Calculated properties

Formula  Space group  Method  Remark  Formation energy [eV per atom]
FeRuCTe  Pmn21, #31  r2SCAN meta-GGA  doubtful: it includes the strain energy of another functional's geometry  0.48
TaWCo6  P-6m2  GGA-PBE  doubtful: it includes the strain energy of another functional's geometry  -0.14
ordered Ga0.5Al1.5O3  Cm, #8  GGA-PBEsol  doubtful: it includes the strain energy of another functional's geometry  -2.73
SnSrTi2O6  P4mm  GGA-PBE  doubtful: it includes the strain energy of another functional's geometry  -2.64